- MoFeGa [I4mm, tetragonal]: PET-OMat-S (machine-learned potential) elastic modulus C44 117.0 GPa, Poisson's ratio (Hill) 0.286, longitudinal wave speed cL in a polycrystal 5.758 km/s, aggregate shear-wave velocity VS 3.150 km/s, Debye temperature from elastic constants 440.1 K
- In2Al4As4BiP [P3m1, trigonal], pressurized to 3 GPa: r²SCAN+SOC average DOS within approximately ±0.4 eV of the Fermi level 0.122 states/eV per atom
- CuPt-ordered Ga2PAs [R3m, rhombohedral], at the lattice parameters of Al2PAs: PBEsol electron band mass 0.06 mₑ
- PdCu5Sn6 [P-3m1, trigonal]: AM05 formation enthalpy -0.1 eV per atom